DFT results

Calculations on CaGa4 (I4/mmm, #139) (r2SCAN-optimized geometry) with HSE06 + Boltzmann transport with a constant mean free path (remark: not checked against measurements) yield an orbital magnetoresistance with the field perpendicular to the current (three-axis average, field × mean free path = 100 T nm) of 4.2 %, an orbital magnetoresistance with the field perpendicular to the current (three-axis average, field × mean free path = 1000 T nm) of 71 %, a longitudinal orbital magnetoresistance Δρ/ρ at Bℓ = 100 T nm, averaged over three axes of 2.5 % and a longitudinal orbital magnetoresistance Δρ/ρ at Bℓ = 1000 T nm, averaged over three axes of 30 %. Calculations on rock-salt SnP (Fm-3m) (r2SCAN structure) with HSE06 + Boltzmann transport with a constant mean free path (remark: not checked against measurements) yield an orbital magnetoresistance with the field perpendicular to the current (three-axis average, field × mean free path = 100 T nm) of 0.18 %, an orbital magnetoresistance with the field perpendicular to the current (three-axis average, field × mean free path = 1000 T nm) of 7.7 %, a longitudinal orbital magnetoresistance Δρ/ρ at Bℓ = 100 T nm, averaged over three axes of 0.047 % and a longitudinal orbital magnetoresistance Δρ/ρ at Bℓ = 1000 T nm, averaged over three axes of 3.0 %. With LAK + Boltzmann transport with a constant mean free path, we obtain for SrAl2 (Imma, #74) (r2SCAN-optimized geometry with lattice parameters a < c < b) (remark: not checked against measurements) an orbital magnetoresistance with the field perpendicular to the current (three-axis average, field × mean free path = 100 T nm) of 2.5 %, an orbital magnetoresistance with the field perpendicular to the current (three-axis average, field × mean free path = 1000 T nm) of 110 %, a longitudinal orbital magnetoresistance Δρ/ρ at Bℓ = 100 T nm, averaged over three axes of 0.48 % and a longitudinal orbital magnetoresistance Δρ/ρ at Bℓ = 1000 T nm, averaged over three axes of 9.3 %. Calculations on ScNiB4 (Pbam, #55) (after r2SCAN structural relaxation, unit cell with c < a < b) with LAK + Boltzmann transport with a constant mean free path (remark: not checked against measurements) yield an orbital magnetoresistance with the field perpendicular to the current (three-axis average, field × mean free path = 100 T nm) of 2.6 %, an orbital magnetoresistance with the field perpendicular to the current (three-axis average, field × mean free path = 1000 T nm) of 61 %, a longitudinal orbital magnetoresistance Δρ/ρ at Bℓ = 100 T nm, averaged over three axes of 1.4 % and a longitudinal orbital magnetoresistance Δρ/ρ at Bℓ = 1000 T nm, averaged over three axes of 24 %. Calculations on TlS (R-3m, #166) (r2SCAN-optimized geometry) with r2SCAN + spin-orbit coupling + Boltzmann transport with a constant mean free path (remark: not checked against measurements; without dispersion, so weakly bound layers or chains may lie too far apart; its Fermi surface is small, so slight doping could change this greatly; it has a gap, or nearly one, in some functional, so may be no metal) yield an orbital magnetoresistance with the field perpendicular to the current (three-axis average, field × mean free path = 100 T nm) of 3.6 %, an orbital magnetoresistance with the field perpendicular to the current (three-axis average, field × mean free path = 1000 T nm) of 190 %, a longitudinal orbital magnetoresistance Δρ/ρ at Bℓ = 100 T nm, averaged over three axes of 0.78 % and a longitudinal orbital magnetoresistance Δρ/ρ at Bℓ = 1000 T nm, averaged over three axes of 11 %. With r2SCAN + Boltzmann transport with a constant mean free path, we obtain for δ-Ni2Al3 (r2SCAN-optimized geometry) (remark: not checked against measurements) an orbital magnetoresistance with the field perpendicular to the current (three-axis average, field × mean free path = 100 T nm) of 0.69 %, an orbital magnetoresistance with the field perpendicular to the current (three-axis average, field × mean free path = 1000 T nm) of 20 %, a longitudinal orbital magnetoresistance Δρ/ρ at Bℓ = 100 T nm, averaged over three axes of 0.29 % and a longitudinal orbital magnetoresistance Δρ/ρ at Bℓ = 1000 T nm, averaged over three axes of 6.1 %. Calculations on Mg3Ru2 (P4132, #213) (r2SCAN-optimized geometry) with PBEsol + Boltzmann transport with a constant mean free path (remark: not checked against measurements) yield an orbital magnetoresistance with the field perpendicular to the current (three-axis average, field × mean free path = 100 T nm) of 0.82 %, an orbital magnetoresistance with the field perpendicular to the current (three-axis average, field × mean free path = 1000 T nm) of 39 %, a longitudinal orbital magnetoresistance Δρ/ρ at Bℓ = 100 T nm, averaged over three axes of 0.52 % and a longitudinal orbital magnetoresistance Δρ/ρ at Bℓ = 1000 T nm, averaged over three axes of 13 %. With r2SCAN + spin-orbit coupling + Boltzmann transport with a constant mean free path, we obtain for YIr4B4 (P42/n, #86) (r2SCAN-optimized geometry) (remark: not checked against measurements) an orbital magnetoresistance with the field perpendicular to the current (three-axis average, field × mean free path = 100 T nm) of 1.8 %, an orbital magnetoresistance with the field perpendicular to the current (three-axis average, field × mean free path = 1000 T nm) of 53 %, a longitudinal orbital magnetoresistance Δρ/ρ at Bℓ = 100 T nm, averaged over three axes of 0.86 % and a longitudinal orbital magnetoresistance Δρ/ρ at Bℓ = 1000 T nm, averaged over three axes of 30 %.